Computed values

formula	symmetry	system	functional	remark	result
Si-I	-	Se–Se complex (Se_Si–Se_Si), charge +1, spin 1/2, about D3d symmetry, nucleus: Si with 4 Si at 2.35 to 2.37 Å, 2.35 Å from the atom with the most spin, mean of 12 alike	r²SCAN on HSE06 geometries	probably depends on the cell's size; sensitive to the k-mesh	Voronoi atomic spin population ρ 0.008 electrons
Cu-for-Ni substitution at the NiAl(110)‖w-AlN(000-1) (N-terminated) coincidence interface	-	one solute atom per 0.93 nm², matched at 8:11 surface cells, rotated by 12.4°, AlN strained by 3.7% and -2.7%	GGA-PBEsol	the same calculation in r2SCAN missed its lab check; an idealized interface, with no sites tried inside the AlN; the conductor would break within itself first; includes a transfer of charge that parted faces wouldn't have	Rice-Wang change in work of separation per solute atom, solute on the AlN fracture surface (negative if embrittling) -0.17 eV
amorphous In-Zn oxide (In:Zn = 2:1)	-	O atom (bonded to 3 In and 1 Zn at 1.96 to 2.44 Å), defect-free, quenched sample 3	r2SCAN meta-GGA	such values missed their lab check; a learned potential made the glass; the sign means little, as η is near 1	NQCC C_Q for ¹⁷O -3.16 MHz; EFG asymmetry parameter η 0.93
m-HfO2	-	Lu–F complex (Lu_Hf–F_O), charge -1, spin 1/2, on the O site with 3 Hf at a mean 2.08 Å, about C1 symmetry, nucleus: Hf with 7 O at 2.04 to 2.24 Å, 3.53 Å from the atom with the most spin	PBEsol on HSE06 geometries	hardly checked against measurements for such a metal; the orbital term is left out, and may be large; the isotropic part lacks core polarization	isotropic hyperfine coupling constant of ¹⁷⁷Hf 11.4 MHz; ¹⁷⁷Hf anisotropic hyperfine parameter b (A∥ = a + 2b) -0.37 MHz
[Bi(C6H6O7)(H2O)5]⁺ = [Bi(C6H5O7)(H2O)4] + H2O + H⁺ (aqueous)	-	ligand, in any protonation state: citrate	PBE0-D3(BJ)/SMD//B3LYP-D4 with no outer waters and a literature proton hydration energy	the same calculation in ωB97M-V/SMD missed its lab check; the method's mean absolute error on like measurements is 4.1 log units	pKa value at 25 °C -2.4
oxygen vacancy close to the interface between SiO2 and the polar faces of 4H-SiC (model 3)	-	0.8 Å into the amorphous SiO2 from interface 1, the Si face, (0001), of 4H-SiC against SiO2, at a site bonded to 2 Si	HISS	one site in one model; shallow levels aren't counted	stable charge state at the VBM of 4H-SiC 2 e; stable charge state at the CBM of 4H-SiC 0.00 e
(110) NiF2	-	reaction Ni(HCOO)* + F* + HCOOH(g) → Ni(HCOO)2* + HF(g) at a top Ni atom (originally bonded to 5 F), 1.20 nm² cell	rev-vdW-DF2//r²SCAN+rVV10	not checked against measurements	reaction energy for uptake of the ligand -0.36 eV
strontium- and zirconium-codoped wurtzite AlN, with 25% and 25% of cation sites occupied, respectively	-	stress-free, one quasi-random Al24Sr12Zr12N48 cell, uniform polarization reversal through the layered hexagonal structure	DFT-LDA	the same calculation in r2SCAN+rVV10 missed its lab check; real films switch at far lower fields	intrinsic coercive field for forward switching, from the steepest slope of the energy path 23.3 MV/cm; intrinsic switching field from the maximum slope of the energy path, backward 15.8 MV/cm
GaAs (110) surface, otherwise clean	-	reaction H* + H* → H2(g) (recombinative desorption) at two bonded surface atoms (Ga-H and Bi-H), 1.35 nm² cell	r²SCAN+rVV10	-	ΔZPE‡ -0.04 eV; ZPE contribution to the reaction energy, taken to the separated products -0.07 eV
the reaction Ru(CH3)Cp(CO)2* → Ru(CH3)(CO)2* + (Cp)* on Ru(0001) precovered with 7.5 CO per nm²	-	1.59 nm² cell	harmonic transition-state theory on r²SCAN+rVV10//rev-vdW-DF2	the same calculation in rev-vdW-DF2 missed its lab check on clean surfaces' barriers; the barrier may be too high, as the path starts above the reactants' lowest state; the path may rise further; only an estimate, as no saddle converged; may be too fast, as any rise to the separated fragments isn't counted	200 °C forward rate constant, log10(k/s⁻¹) 0.6; 300 °C forward rate constant, log10(k/s⁻¹) 2.8; 400 °C forward rate constant, log10(k/s⁻¹) 4.3; log10(s_r) at 300 °C, with s_r the reactive sticking coefficient without blocking by the layer 0.0
AlH2Cp adsorbed on Al/Ru-terminated RuAl(110)	-	-	rev-vdW-DF2	an adsorbate's ring lies on the surface, and has nearly left its metal	adsorbate Al–H bond length 1.92 Å
tantalum nitride Ta4N5	I4/m	interstitial W diffusion	r2SCAN meta-GGA	-	q_Bader(W) at the transition state 1.44 e; m_W at the TS 0 μB; defect relaxation volume in the saddle-point configuration 16.0 Å3; nearest tungsten-nitrogen distance at the transition state 2.11 Å; nearest tungsten-tantalum distance at the transition state 2.72 Å